Simulation summary

Crystal & Space group & Case & Method & Calculated largest eigenvalue gap in the neighborhood of the Fermi level [eV] & Calculated electronic gap between occupied and empty levels [eV] \\
\hline
Rb$_2$SeCl$_6$ & Fm$\bar{3}$m, cubic & sulfur dopant on a selenium site, 1/4 substitution & HISS & 3.382 & 3.382 \\
GaAl$_3$Sb$_4$ & P3m1, trigonal & silicon dopant on a gallium site, 1/4 substitution & HSE & 0.503 & 0.000 \\